Calculated properties

According to TASK, Ca6La6ScGa6Al6Hf6SbO48 (space group R-3, #148) has a calculated E_g^dir − E_g (TASK) of 0.07 eV.
According to TASK, BeTi2O5 (space group Cmcm, #63) has a calculated E_g^dir − E_g (TASK) of 0.05 eV.